First-principles data

Task: estimate the hybrid DFT (HSE06) result for yttrium substituting for aluminum neighboring yttrium substituting for aluminum in corundum (Al2O3) (charge +1, spin 1/2, about C1 symmetry, nucleus: Y with 9 O at 2.03 to 2.88 Å, part of the defect, 2.51 Å from the atom with the most spin) (remark: the isotropic part lacks core polarization).
Answer: isotropic part of the ⁸⁹Y hyperfine tensor 7.47 MHz and ⁸⁹Y dipolar hyperfine coupling constant T (A∥ = A_iso + 2T) -0.93 MHz

Task: estimate the hybrid DFT (HSE06) result for yttrium substituting for hafnium neighboring lanthanum substituting for hafnium in monoclinic HfO2 (charge -1, spin 1/2, about C1 symmetry, nucleus: Y with 7 O at 2.15 to 2.46 Å, part of the defect, 2.17 Å from the atom with the most spin) (remark: this charge is never the stable one; the isotropic part lacks core polarization).
Answer: isotropic part of the ⁸⁹Y hyperfine tensor 8.01 MHz and ⁸⁹Y dipolar hyperfine coupling constant T (A∥ = A_iso + 2T) -0.54 MHz

Task: estimate the hybrid DFT (HSE06) result for hafnium substituting for yttrium neighboring fluorine substituting for oxygen in cubic Y2O3 [Ia-3, cubic] (charge -2, spin 1, on the Y site with 6 O at a mean 2.28 Å, about C1 symmetry, nucleus: Y with 6 O at 2.24 to 2.39 Å, 3.79 Å from the atom with the most spin) (remark: hardly checked against measurements for such a metal; the orbital term is left out, and may be large; the isotropic part lacks core polarization).
Answer: isotropic part of the ⁸⁹Y hyperfine tensor -11.1 MHz and ⁸⁹Y dipolar hyperfine coupling constant T (A∥ = A_iso + 2T) -1.50 MHz

Q: What does r2SCAN on HSE06 geometries give for yttrium substituting for hafnium neighboring fluorine substituting for oxygen in zircon-type HfSiO4 (charge -1, spin 1/2, about Cs symmetry, nucleus: Y with 7 O at 2.20 to 2.37 Å and 1 F at 2.34 Å, part of the defect, 4.19 Å from the atom with the most spin) (remark: this charge is never the stable one; the isotropic part lacks core polarization)?
A: The isotropic part of the ⁸⁹Y hyperfine tensor is -0.04 MHz and the ⁸⁹Y dipolar hyperfine coupling constant T (A∥ = A_iso + 2T) is -0.02 MHz.